When the (11-2) surface of ZrHf<sub>5</sub>N<sub>4</sub> (C2/m) is calculated with the study of adsorption in HSE06+D4 (starting from r²SCAN's structures), the ΔE<sub>ads</sub> of O (HSE06-D4) is -2.85 eV.
We ran the study of adsorption in HSE06+D4 (starting from r²SCAN+rVV10's structures) on the (010) surface of Ge4Te3Se (P2/c) and found that its ΔE<sub>ads</sub> of O (HSE06-D4) is 1.55 eV.